First-principles data

We ran r²SCAN+rVV10 on a single adsorbed Ru atom at a B step on Ru(0001) with a triangular microfacet and an ordered Al in every third edge site (remark: this method missed its lab check on barriers; the program warned about an electronic state; functionals disagree on its spin; the slab's magnetism may be an artefact; the added element's arrangement is assumed) and found that its hopping activation energy on the upper side of the step, on the terrace is 0.631 eV, its Ea for hopping along the step foot is 0.746 eV, its step-descent barrier by hopping, from the upper step edge is 0.715 eV, its Schwoebel barrier for hopping over the step edge (descent saddle less terrace saddle) is 0.393 eV, its descent saddle-point energy for the exchange mechanism, relative to the upper-edge adsorption site is 0.241 eV and its Ehrlich–Schwoebel barrier for exchange (step-descent saddle energy minus terrace saddle energy) is -0.081 eV.
When tricarbonyl(cycloheptatriene)molybdenum adsorbed on a full inhibitor layer of (dimethylamino)trimethylsilane (bound by SiMe3(NMe2) → SiC5H14N* + ½ H2; 2.0 per nm²), less one molecule per cell, on clean (110) facet of W (1.48 nm² surface unit cell) is calculated with transition-state theory on rev-vdW-DF2//r²SCAN+rVV10 (remark: not checked against measurements; the adsorbed molecule has taken so much charge that it has all but reacted; with estimated vibrations), the Arrhenius activation energy of molecular desorption at 250 °C is 5.49 eV, the log10 of the rate coefficient for molecular desorption in s⁻¹ at 150 °C is -43.8, the log10 of the rate coefficient for molecular desorption in s⁻¹ at 250 °C is -31.2 and the log10 of the rate coefficient for molecular desorption in s⁻¹ at 350 °C is -22.8.
When tricarbonyl(trimethylenemethane)ruthenium adsorbed on a full inhibitor layer of tris(dimethylamino)(methyl)silane (bound by SiMe(NMe2)3 + H* → SiC5H15N2* + C2H7N; 0.7 per nm²) on amorphous SiO₂ with a methylated surface, used as a model of SiOCH, having 2.8 Si-CH₃ and 1.4 OH per square nanometer (surface cell area 1.45 nm², p = 10 Pa) is calculated with transition-state theory on ωB97M-V//r²SCAN+rVV10 (remark: not checked against measurements; one patch of a glass that a learned potential made; the slab may have a lower form; with estimated vibrations), the base-10 logarithm of the equilibrium fractional coverage of the intact adsorbate at 250 °C, without reactions is -8.8.
We ran transition-state theory on PBE0-D3(BJ) on the gas-phase reaction RuCpEt(CO)2 + H2O → RuEt(OH)(CO)2 + CpH (remark: not checked against measurements; the saddle lies below the separated products; the barrier from the reactants' complex may be much higher) and found that its log10 of the pseudo-first-order rate constant in s⁻¹ at 100 Pa of co-reactant and 200 °C is -11.8, its log10 of the pseudo-first-order rate constant in s⁻¹ at 100 Pa of co-reactant and 300 °C is -9.4 and its log10 of the pseudo-first-order rate constant in s⁻¹ at 100 Pa of co-reactant and 400 °C is -7.6.
We ran LAK on r²SCAN geometries on an O atom (neighbours Ga at 1.80 Å (which has 3 O), Zn at 1.97 Å (4 O), Zn at 2.00 Å (4 O); 2.63 Å from the defect) at an O vacancy (charge +1; the missing O was bonded to 2 Ga and 1 Zn; nearest metals Ga at 1.8 Å, Ga at 1.8 Å, Zn at 2.2 Å, Ga at 3.2 Å and In at 3.4 Å) in amorphous InGaZnO4 of low density (5.24 g/cm³) (remark: not checked against measurements; a learned potential made the glass; this form is never the stable one in HSE06) and found that its ¹⁷O a_iso is -49.4 MHz, its smallest-magnitude ¹⁷O A-tensor principal component is -37.9 MHz, its principal ¹⁷O hyperfine coupling constant of intermediate magnitude is -38.3 MHz and its ¹⁷O hyperfine tensor eigenvalue of greatest magnitude is -71.9 MHz.
We ran HSE06 on a Ga vacancy with added H near the interface of amorphous SiO2 on amorphous InGaZnO4 (model 2) (within non-crystalline InGaZnO₄, 2.4 Å from interface no. 1) (remark: one site in one model; a metastable level; the glass itself may hold the carrier; the defect moves or rebonds away from this site; includes a wider rearrangement of the stack; its depth differs with its charge; this method missed its lab check) and found that its thermodynamic transition level ε(0/-1) relative to the valence band maximum of amorphous InGaZnO₄ is 2.47 eV.
When an isolated pair of neutral Be and As atoms (lowest electronic state found) is calculated with scalar-relativistic r²SCAN, the highest occupied one-electron energy level at an internuclear separation of 0.1 Å is -2.33 eV, the highest occupied one-electron energy level at an internuclear separation of 0.125 Å is -2.20 eV, the highest occupied one-electron energy level at an internuclear separation of 0.15 Å is -2.27 eV, the highest occupied one-electron energy level at an internuclear separation of 0.2 Å is -2.46 eV, the highest occupied one-electron energy level at an internuclear separation of 0.25 Å is -2.49 eV and the highest occupied one-electron energy level at an internuclear separation of 0.3 Å is -2.50 eV.
We ran B2GP-PLYP-D3(BJ)//ωB97X-D3(BJ) on the gas-phase ion-pair formation e⁻ + Se(NHMe)2 → Se(NHMe)⁻ + NHMe⁺ (rearranged) + e⁻ (remark: not checked against measurements) and found that its thermochemical onset at 0 K is 6.71 eV.
When the reaction Ir(MeCp)(cod)* → Ir(cyclo[CCH2CH2CHCHCH2CH2CH])(MeCp)* + H* on Ir(111) precovered with 5.6 NH per nm² (1.61 nm² cell, cod: 1,5-cyclooctadiene) is calculated with harmonic transition-state theory on RPBE//rev-vdW-DF2 (remark: the layer has a lower arrangement that the search missed; the search may have missed a lower arrangement of the layer; any barrier to entering the layer is left out; may be too fast, as any rise to the separated fragments isn't counted), the base-10 logarithm of the reaction probability per incident gas molecule at 300 °C, if not blocked by the layer is -22.8.
We ran HSE06 on r²SCAN+rVV10 geometries on a 5-layer stack of WSe2 in AbA BcB AbA BaB CbC stacking (site letters run upward through the stack, cations lowercase and anions uppercase) (remark: not checked against measurements) and found that its conduction-band minimum (CBM) located 0.53 of the way from Γ to K, measured from the upper-surface vacuum level is -3.557 eV, its layer-projected weight of the conduction band minimum (CBM) on layer 1 from the bottom is 5 %, its layer-projected weight of the conduction band minimum (CBM) on layer 2 from the bottom is 14 %, its layer-projected weight of the conduction band minimum (CBM) on layer 3 from the bottom is 34 %, its layer-projected weight of the conduction band minimum (CBM) on layer 4 from the bottom is 32 % and its layer-projected weight of the conduction band minimum (CBM) on layer 5 from the bottom is 14 %.
We ran r²SCAN + T-matrix and Boltzmann transport on Au on Si's site in diamond cubic Si (Fd-3m) (charge -1, no free-carrier scattering) (remark: this method missed its lab check on dopants that give free carriers; rough, as its electronic state depends on the k-points; sensitive to a small gap between the defect's levels) and found that its 300 K lattice thermal conductivity at a defect density of 1E17 cm-3 is 161 W/mK, its lattice thermal conductivity (LTC) with 1 × 10^18 defects/cm^3 at T = 300 K is 146 W/mK, its phonon thermal conductivity at 300 K and a defect density of 1 × 10¹⁹ cm⁻³ is 104 W/mK and its lattice thermal conductivity at 300 K for a defect concentration of 1 × 10²⁰ cm⁻³ is 43.3 W/mK.
We ran PBE0-D3(BJ)//ωB97X-D3(BJ) on the gas-phase bond fission of CCl₂I yielding CCl₂ + I (remark: not checked against measurements) and found that its BDE(0 K) is 1.88 eV.